Simulation summary

HSE06 run on Na2SrSe2 [P-3m1], (11-20) in-plane biaxial strain of +2% finished: me* = 0.24 m0
HSE06 run on RaAg2SiS4 [I222], +1.2% shear strain between [010] and [001] finished: me* = 0.25 m0
r²SCAN+rVV10+SOC run on CsCuF6 [R-3] (remark: doubtful) finished: me* = 3.30 m0
r2SCAN run on In3BP4 [Amm2] finished: me* = 0.11 m0